Calculated properties

According to HSE06 hybrid DFT, an arsenic-on-selenium substitution (next to 3 Sn) in SnHfSe$_4$ (space group P$\bar{3}$m1, #164) (1/16 substitution) has a calculated gap between filled and empty levels of 0.000 eV. At the PBEsol+DMFT level, the (11-20) surface of PtNiO2 (space group R-3m) (8.5 Å film) (remark: not the ground state) shows a largest lasting moment of a d shell in the paramagnet of 1.770 μB and a largest instantaneous moment of a d shell of 1.853 μB. At the DFT-LDA level, a neutral vacancy on the potassium sublattice in AuK$_2$Br$_4$ (space group P4/mmm, #123) (28 atoms per supercell) shows a density of states within about 0.4 eV of the Fermi level of 0.325 states/eV per atom. According to HISS, the (100) surface of BaMgO2 (space group P4/nmm) (5.9 Å film) has a calculated band gap of 4.13 eV.